Calculated properties

We ran HSE06@PBE on MgZnTe2 (space group P-4m2) (+1% biaxial strain in the (001) plane) and found that its calculated lowest direct bandgap is 2.345 eV.
We ran hybrid DFT (HSE06) on an isolated sheet of Bi4Sb2Se9 and found that its calculated lowest direct bandgap is 1.239 eV.
When cubic HfO2 (space group Fm-3m) is calculated with DFT (r2SCAN), the average nearest-neighbor distance is 2.190 Å, the a is 5.058 Å and the average of the 8 shortest interatomic distances from the Hf site is 2.190 Å. As measured, it has a = 5.11 Å (cubic).
When a sheet of CdI2 is calculated with DFT (LDA), the calculated energy gap is 2.34 eV.
When orthorhombic AgSb2Au (space group Cmmm, no. 65) is calculated with MS2, the electronic density of states near the Fermi level (within about 0.2 eV) is 0.389 states/eV per atom and the mean Fermi velocity ⟨vF⟩ is 12.29 10⁵ m/s.
We ran WC on Cr2AlC MAX phase (space group P63/mmc) (remark: doubtful: it includes the strain energy of another functional's geometry) and found that its heat of formation is -0.22 eV atom⁻¹.
We ran HSE03 on monoclinic SbTaCl8 (space group P2, no. 3) and found that its calculated lowest direct bandgap is 2.616 eV.
We ran r²SCAN+D3(BJ) on rock-salt RbBr and found that its harmonic mean of the directional hole effective masses is 1.465 m₀.
When Ca2SeTe (space group R3m) is calculated with DFT (r2SCAN), the volume is 39.7 Å3/atom.
We ran DFT (PBEsol) on BaPt5 (space group P6/mmm) (+0.5% biaxial strain in the (11-20) plane) and found that its a is 5.546 Å, its cell length c is 4.318 Å, its D_calc is 16.15 g/cc, its average nearest-neighbor distance is 2.768 Å, its minimum distance from Ba to its nearest neighbors is 3.186 Å and its largest Ba–ligand distance in the first coordination shell is 3.514 Å. Experimentally, unstrained BaPt5 (CaCu5 type, P6/mmm) has a = 5.505, c = 4.342 Å (quenched high-temperature phase) and a density of 16.21 g/cm³ (X-ray density, X-ray powder diffraction).
When B1 HfN is calculated with WC, the electronic density of states near the Fermi level (within about 0.2 eV) is 0.309 states/eV per atom and the mean Fermi velocity ⟨vF⟩ is 10.79 10⁵ m/s.
When a sheet of Nb2Se3S (+0.75% biaxial strain in its plane) is calculated with DFT (PBE) (remark: doubtful), the workfunction is 5.68 eV.
When tetragonal ZnRu2Ni (space group P4/mmm, no. 123) is calculated with MACE-MPA-0 (machine-learned potential), the polycrystalline shear modulus in the Voigt-Reuss-Hill approximation is 53.99 GPa, the E_VRH is 147.6 GPa, the elastic stiffness c11 is 236.7 GPa, the elastic stiffness c12 is 181.6 GPa, the elastic stiffness c13 is 153.9 GPa and the elastic stiffness c33 is 220.2 GPa.
When Al2Co (space group P-3m1) is calculated with DFT (PBEsol), the elastic stiffness c44 is 28.90 GPa.
When monoclinic Cd4SSe3 (space group Cm, no. 8) (+2% uniaxial strain along [010]) is calculated with DFT (PBEsol), the a is 15.60 Å, the lattice constant b is 4.336 Å, the cell length c is 7.287 Å, the D_calc is 5.472 g/cc, the average nearest-neighbor distance is 2.580 Å and the minimum distance from Cd to its nearest neighbors is 2.536 Å.
When rhombohedral AlBAs2 (space group R3m, no. 160) is calculated with HSE06@PBE, the calculated energy gap is 1.09 eV.
When AuCu2Sn3 (space group Cm) (+1.5% biaxial strain in the (001) plane, other dimensions held) is calculated with DFT (r2SCAN), the electronic density of states near the Fermi level (within about 0.4 eV) is 0.356 states/eV per atom, the energy difference ΔE with respect to the unstrained lattice is 5.235 meV/atom and the mean biaxial stress (tension positive) is 2.695 GPa.
We ran DFT (LDA) on hexagonal VMnN2Br2 (space group P-6m2, no. 187) and found that its net spin moment is 0.86 μ_B/atom.
When tetragonal AlYN2 (space group P4/mmm, no. 123) (on the lattice of ScAlN2) is calculated with DFT (PBEsol), the average nearest-neighbor distance is 2.146 Å and the average of the 6 shortest interatomic distances from the Y site is 2.149 Å.
When tetragonal GeInSbSe4 (space group I-4m2, no. 119) (on the lattice of GeBiSbSe4) is calculated with rev-vdW-DF2 (remark: doubtful), the electronic density of states near the Fermi level (within about 0.2 eV) is 0.193 states/eV per atom.
We ran DFT (r2SCAN) on orthorhombic WTa3N4 (space group Imm2, no. 44) (-2% biaxial strain in the (010) plane) and found that its electronic density of states near the Fermi level (within about 0.2 eV) is 0.277 states/eV per atom, its energy difference ΔE with respect to the unstrained lattice is 22.32 meV/atom and its mean biaxial stress (tension positive) is -17.16 GPa.
We ran rev-vdW-DF2 on NbTiSe2Te2 (space group P3m1) and found that its electronic density of states near the Fermi level (within about 0.2 eV) is 0.718 states/eV per atom.
We ran HSEsol on wurtzite AlN (space group P63mc) and found that its calculated lowest direct bandgap is 5.500 eV. As measured, it has a band gap of 6.2 eV (adamantine, 300 K).
When rhombohedral VAlO3 (space group R3c, no. 161) is calculated with DFT (r2SCAN), the largest single-site spin moment (m_max) is 1.514 μB.